Simulation summary

With HSE06 hybrid DFT, we obtain for the N_Te defect in Ga2TeS2 (space group Cc, monoclinic) (remark: further charges may be stable) a (0/−) acceptor level above the valence band of 0.08 eV and a (0/−) acceptor level below the conduction band of 2.44 eV.